1. L10-ordered AuFe, (100) face: r2SCAN surface energy 1.4 J/m2
2. Ag2Mg2Li (No. 63), (151) face: r2SCAN surface energy 0.9 J/m2
3. Ga2InAu2 (No. 194), (10-11) face: r2SCAN surface energy 0.9 J/m2
4. Heusler InMnPd2, (211) face: r2SCAN surface energy 1.4 J/m2